DFT results

| Compound | Case | Functional | Remark | Result |
|---|---|---|---|---|
| clean (2×2)-reconstructed GaN(000-1) with gallium adatoms | reaction SiH4(g) → SiH3* + H* (dissociative adsorption; SiH3 goes to the Ga adatom and H to the N rest atom) at an adatom and the nearest rest atom (bare Ga and bare N), 1.05 nm² supercell | rev-vdW-DF2//r²SCAN+rVV10 | r2SCAN+rVV10 missed its lab check on barriers; a lower path may exist | forward reaction barrier from the adsorbed state 0.16 eV; apparent barrier referenced to separated reactants -0.15 eV; activation energy of the reverse reaction 2.65 eV; energetic span δE, max(Ej − Ei) with state j after state i 0.16 eV |
| Si(100)-(2×1):F with one F per dimer atom | etch step (*Si)2SnF2 + HF(g) → (*Si)SnF3 + *SiH (HF breaking the Sn-Si back bond; once the site has reacted with 1 F2; Sn in place of the reacting Si atom), cell area 1.18 nm² | HSE06-D3(BJ)//r²SCAN+rVV10 with a CCSD(T) cluster correction | r2SCAN+rVV10 missed its lab check on barriers | ΔE‡ relative to the adsorbed reactants 1.88 eV; ΔE‡ measured from the separated reactants 1.55 eV; reverse barrier height 1.55 eV |
| dried a-SiO2 with strained, exposed Si sites and 1.4 free OH/nm² | reaction O-H* + Ge2H6 → O-GeH2(GeH3)* + H2, surface cell area 1.45 nm² | rev-vdW-DF2//r²SCAN+rVV10 | r2SCAN+rVV10 missed its lab check on barriers; one patch of a glass that a learned potential made; the slab has a lower form | transition-state energy relative to the adsorbed state 1.88 eV; transition-state energy referenced to the reactants at infinite separation 1.41 eV |
| amorphous Al2O3 with 7.2 OH/nm² | reaction OH* + CF3C2H4SH → C3H4F3S* + H2O, surface cell area 1.11 nm² | r²SCAN+rVV10 | this method missed its lab check on barriers; a lower path may exist; one patch of a glass that a learned potential made; the slab has a lower form | transition-state energy relative to the adsorbed state 0.87 eV; transition-state energy referenced to the reactants at infinite separation -0.12 eV |
| monoclinic HfO2(-111) with hydroxyl coverages of 2.3 OH/nm² (terminal) and 2.3 OH/nm² (bridging) | reaction (O)2Hf(NEtMe)2* + H2O → (O)2Hf(NEtMe)(OH)* + HNEtMe (co-reactant's ligand exchange; following O-H* + Hf(NEtMe)4 → O-Hf(NEtMe)3* + HNEtMe and then O-H* + O-Hf(NEtMe)3* → (O)2Hf(NEtMe)2* + HNEtMe; the grafted Hf is bonded to three O of the surface), 1.31 nm² supercell | RPBE//r²SCAN+rVV10 | r2SCAN+rVV10 missed its lab check on barriers | forward reaction barrier from the adsorbed state 0.64 eV; apparent barrier referenced to separated reactants 0.04 eV; reverse barrier height with respect to the products in their adsorbed state 0.77 eV; overall barrier height, largest energy difference between any state and a later, higher one, counting desorption 0.64 eV |
| amorphous TiO2 with 4.1 OH/nm² | reaction O-H* + Ru(EtCp)(dmpd) → O-Ru(dmpd)* + EtCpH (Ru(EtCp)(dmpd) = (2,4-dimethylpentadienyl)(ethylcyclopentadienyl)ruthenium), surface cell area 1.46 nm² | rev-vdW-DF2//r²SCAN+rVV10 | r2SCAN+rVV10 missed its lab check on barriers; one patch of a glass that a learned potential made | transition-state energy relative to the adsorbed state 1.54 eV; transition-state energy referenced to the reactants at infinite separation 0.27 eV |
| β-Si3N4(0001) with 6.0 NH2 and 6.0 NH per nm² | etch step (*N)2(*NH)SiF + PF5(g) → (*N)2SiF2···*NH(PF4) (PF5 adding across the Si-N back bond (to *NH)), 1.50 nm² cell | rev-vdW-DF2//r²SCAN+rVV10 | r2SCAN+rVV10 missed its lab check on barriers; a higher saddle may lie on the way; other bonds change too; the saddle covers only a later part of the step | ΔE‡ relative to the adsorbed reactants 4.07 eV; ΔE‡ measured from the separated reactants 3.67 eV; overall barrier height (largest energy of any state relative to any preceding state) 4.07 eV |
| 2×1-reconstructed Si0.5Ge0.5(100) surface, one H per dimer atom | etch step (*Ge)(*GeH)(*Si)SiH + H(g) → (*Ge)(*Si)SiH2 + *GeH• (H• breaking the Si-Ge dimer bond, from the Si side), initial bond lengths at one Si site: Si–H 1.49 Å, Si–Si 2.36 Å, Si–Ge 2.40 and 2.45 Å, cell area 1.22 nm² | r²SCAN+rVV10 | this method missed its lab check on barriers; no saddle was found; one random arrangement of the alloy; semilocal DFT tends to lower or remove radicals' barriers | barrier height measured from the initial state of the reaction path 0.00 eV |